First-principles data

r2SCAN+rVV10 run on double perovskite strontium aluminum niobate, gallium-for-aluminum substitution (Ga_Al), site fraction 1/4 finished: substitution energy = 3.28 eV
r2SCAN meta-GGA run on silver thiophosphate (space group Pmn21, no. 31), gold-for-phosphorus substitution (Au_P), site fraction 1/4 finished: substitution energy = 3.44 eV
DFT (PBEsol) run on Y2C3N6 (space group C2/m, no. 12), ruthenium-for-yttrium substitution (Ru_Y), site fraction 1/6 finished: substitution energy = 8.18 eV
PET-MAD-S 1.6 (machine-learned potential) run on NiAs-type aluminum phosphide, tin-for-phosphorus substitution (Sn_P), site fraction 1/18 finished: substitution energy = 2.05 eV
r2SCAN+rVV10 run on CaCo2SiP (space group I4mm, no. 107), rhodium-for-cobalt substitution (Rh_Co), site fraction 1/10 finished: substitution energy = -0.72 eV
DFT (PBEsol) run on Ti3Si5C8 (space group Pm, no. 6), nitrogen-for-carbon substitution (N_C) (site 3 of 8), site fraction 1/16 finished: substitution energy = -2.31 eV
HSE06 hybrid DFT run on VWRhPt (space group Pmmm), Ni substituting for Pt, 1 in 8 finished: substitution energy = 1.23 eV
AM05 run on Sr3Rh2Zn (space group R-3c, no. 167), lanthanum-for-strontium substitution (La_Sr), site fraction 1/12 (remark: doubtful: it includes the strain energy of another functional's geometry) finished: substitution energy = -0.77 eV
DFT-LDA run on ScSnTe (space group P4/nmm, no. 129), indium-for-scandium substitution (In_Sc), site fraction 1/8 (remark: doubtful: it includes the strain energy of another functional's geometry) finished: substitution energy = 3.05 eV
r2SCAN+SOC run on Ga4NP3 (space group Pmm2, no. 25), tellurium-for-phosphorus substitution (Te_P) (site 2 of 2), site fraction 1/12 (remark: doubtful: it includes the strain energy of another functional's geometry) finished: substitution energy = 1.18 eV
r2SCAN meta-GGA run on scheelite-type calcium molybdate, palladium-for-calcium substitution (Pd_Ca), site fraction 1/4 finished: substitution energy = 8.33 eV
vdW-DF run on zircon lutetium orthovanadate, tungsten-for-lutetium substitution (W_Lu), site fraction 1/6 (remark: doubtful: it includes the strain energy of another functional's geometry) finished: substitution energy = 7.65 eV
PET-OMat-S (machine-learned potential) run on C15 TiCo2 (space group Fd-3m, no. 227), silver-for-cobalt substitution (Ag_Co), site fraction 1/16 finished: substitution energy = 1.70 eV
r2SCAN+D3(BJ) run on Ca2Au3Bi (space group P6/mmm, no. 191), scandium-for-calcium substitution (Sc_Ca) (next to 12 Au and 2 Ca), site fraction 1/12 (remark: doubtful: it includes the strain energy of another functional's geometry) finished: substitution energy = 0.28 eV
PET-OMat-S (machine-learned potential) run on Mg7Ga4 (space group P-6m2), Pb substituting for Ga (11-fold site), 1 in 12 finished: substitution energy = 0.42 eV
DFT-LDA run on Ge5Si (space group R32, no. 155), tin-for-silicon substitution (Sn_Si), site fraction 1/8 (remark: doubtful: it includes the strain energy of another functional's geometry) finished: substitution energy = 0.29 eV
DFT-LDA run on Y3Ag2Al7 (space group C2/m, no. 12), tin-for-aluminum substitution (Sn_Al) (6-fold site), site fraction 1/21 (remark: doubtful: it includes the strain energy of another functional's geometry) finished: substitution energy = 0.35 eV
DFT (PBEsol) run on HfZrMoRh (space group P4mm, no. 99), silver-for-rhodium substitution (Ag_Rh), site fraction 1/8 finished: substitution energy = 1.47 eV
DFT (PBEsol) run on Cd5S3Te2 (space group R3m, no. 160), iodine-for-sulfur substitution (I_S) (site 2 of 3), site fraction 1/12 (remark: doubtful) finished: substitution energy = 0.73 eV
DFT (PBEsol) run on B3Si (space group Imma), Se substituting for Si (site 1 of 2), 1 in 16 finished: substitution energy = 0.50 eV
r2SCAN+SOC run on ZrPd3Ge2 (space group Pmc21, no. 26), titanium-for-zirconium substitution (Ti_Zr), site fraction 1/4 (remark: doubtful: it includes the strain energy of another functional's geometry) finished: substitution energy = 0.61 eV
vdW-DF run on KNbO3 (space group P4mm), Hf substituting for Nb, 1 in 6 (remark: doubtful: it includes the strain energy of another functional's geometry) finished: substitution energy = -0.29 eV
DFT (PBEsol) run on Mg2Sc2Ir4B (space group I4/mmm), Cd substituting for Mg, 1 in 8 finished: substitution energy = 0.75 eV
HSE06 hybrid DFT run on IrCuIn4 (space group Fmmm, no. 69), nickel-for-copper substitution (Ni_Cu), site fraction 1/4 finished: substitution energy = -0.33 eV
r2SCAN meta-GGA run on wurtzstannite CZTS, bromine-for-sulfur substitution (Br_S) (site 1 of 3), site fraction 1/16 finished: substitution energy = 0.78 eV
HSE06 hybrid DFT run on L1₁-ordered PtCu, lithium-for-platinum substitution (Li_Pt), site fraction 1/16 finished: substitution energy = 0.01 eV
HSE06 hybrid DFT run on Ti2NiAs (space group P-1, no. 2), phosphorus-for-arsenic substitution (P_As), site fraction 1/8 finished: substitution energy = -0.74 eV
HSE06 hybrid DFT run on Ge7C (space group Pm, no. 6), phosphorus-for-germanium substitution (P_Ge) (site 3 of 7), site fraction 1/28 finished: substitution energy = 0.02 eV
HSE06 hybrid DFT run on CdSn2Te3 (space group I4/mmm, no. 139), germanium-for-tin substitution (Ge_Sn), site fraction 1/10 finished: substitution energy = 0.48 eV
HSE06 hybrid DFT run on SnGe5Si2 (space group I-4, no. 82), lead-for-tin substitution (Pb_Sn), site fraction 1/5 (remark: doubtful: it includes the strain energy of another functional's geometry) finished: substitution energy = 0.60 eV
r2SCAN meta-GGA run on Ag2CdSiS3Se (space group Cm), I substituting for Se, 1 in 4 finished: substitution energy = 1.63 eV
r2SCAN meta-GGA run on Y3Rh3In2 (space group P63/mcm, no. 193), tin-for-indium substitution (Sn_In), site fraction 1/8 finished: substitution energy = -0.06 eV